r²SCAN+rVV10 predicts that an isolated slab with 5 metal-atom layers built from bulk Fm-3m ZrO2 in the (111) orientation (at +1.5% biaxial strain, bare, held to its symmetry) (remark: not checked against measurements; keeps its phase only while its symmetry is held) has a mean cation Bader charge Q_B in cation layer 1 from the surface, averaged over the upper and lower faces of 2.69 e, a mean cation Bader charge Q_B in cation layer 2 from the surface, averaged over the upper and lower faces of 2.72 e and a mean cation Bader charge Q_B in cation layer 3 from the surface, averaged over the upper and lower faces of 2.72 e. r²SCAN+rVV10 predicts that a slab model of the orthorhombic Pca21 HfO2 (010) surface (free-standing, 6 cation layers) (polar axis: c, adsorbed NH3: 1 per face, cell area: 26 Å²) (remark: not checked against measurements) has a mean cation Bader charge Q_B in cation layer 1 from the surface, averaged over the upper and lower faces of 2.58 e, a mean cation Bader charge Q_B in cation layer 2 from the surface, averaged over the upper and lower faces of 2.65 e and a mean cation Bader charge Q_B in cation layer 3 from the surface, averaged over the upper and lower faces of 2.66 e.